FeCoPt4Ni2 in Pmmm, 2 + 2 superlattice; DFT-PBEsol; net magnetization 0.93 μB/atom
CsAuO in Cmcm; DFT-PBE; m_e* 1.01 m0
SrCaH4 in P4/nmm, 2 + 2 superlattice; PET-OMat-S+D3(BJ) (machine-learned potential); bulk modulus B 40 GPa
CaMg2Bi2 in P-3m1; PET-OMat-S (machine-learned potential); E_f -0.51 eV/atom